We ran PET-OMAD-S (machine-learned potential) on TaNbPd4 (space group Pmmm, No. 47) and found that its min. optical phonon freq. at Γ (imag. as negative) is 76.16 cm^-1.
When SrZn2GaSi (space group I4mm, No. 107) (+2.4% [100] uniaxial strain) is calculated with PBEsol, the min. optical phonon freq. at Γ (imag. as negative) is 71.50 cm^-1.
We ran r2SCAN on Ba2ScO3F (space group P4/nmm, No. 129) (-2.4% [001] uniaxial strain) and found that its min. optical phonon freq. at Γ (imag. as negative) is 43.66 cm^-1.
We ran EAM (force field) on WNi2 (space group P6/mmm) and found that its min. optical phonon freq. at Γ (imag. as negative) is 34.02 cm^-1.
When Ti4ZrN4 (space group I4/m) (on the lattice of Hf4ZrN4) is calculated with SevenNet-l3i5 (machine-learned potential), the min. optical phonon freq. at Γ (imag. as negative) is 101.1 cm^-1.
We ran PBEsol on LiPt2Au9 (space group P-3m1) and found that its min. optical phonon freq. at Γ (imag. as negative) is 43.33 cm^-1.
We ran GFN1-xTB (tight binding) on Pd7Ag (space group Fm-3m, No. 225) and found that its min. optical phonon freq. at Γ (imag. as negative) is 90.59 cm^-1.
When Cd4HgTe5 (space group I-4, No. 82) is calculated with r2SCAN, the min. optical phonon freq. at Γ (imag. as negative) is 31.27 cm^-1, the average lattice thermal conductivity at room temperature is 1.909 W m⁻¹ K⁻¹, the lattice thermal conductivity κ_⊥ (normal to c) at room temperature is 1.960 W m⁻¹ K⁻¹, the lattice contribution to the c-axis thermal conductivity at room temperature is 1.806 W m⁻¹ K⁻¹ and the direction-averaged lattice contribution to the thermal conductivity at room temperature with every element isotopically pure is 1.918 W m⁻¹ K⁻¹.
We ran PET-OMAD-S (machine-learned potential) on Hg3S2Se (space group Pmn21, No. 31) and found that its min. optical phonon freq. at Γ (imag. as negative) is 14.45 cm^-1.
We ran SevenNet-l3i5 (machine-learned potential) on SrMgAsO4F (space group C2/c, No. 15) and found that its min. optical phonon freq. at Γ (imag. as negative) is 51.36 cm^-1.
When Y2CuAgSn (space group Amm2, No. 38) is calculated with PBEsol, the min. optical phonon freq. at Γ (imag. as negative) is 72.49 cm^-1.
We ran PBEsol on GeSi4C5 (space group I-4, No. 82) and found that its min. optical phonon freq. at Γ (imag. as negative) is 276.4 cm^-1, its mean clamped-ion dielectric constant is 7.290, its average lattice thermal conductivity at room temperature is 157.6 W m⁻¹ K⁻¹, its lattice thermal conductivity κ_⊥ (normal to c) at room temperature is 161.9 W m⁻¹ K⁻¹, its direction-averaged lattice contribution to the thermal conductivity at room temperature with every element isotopically pure is 191.9 W m⁻¹ K⁻¹ and its mean long-wavelength refractive index is 2.700.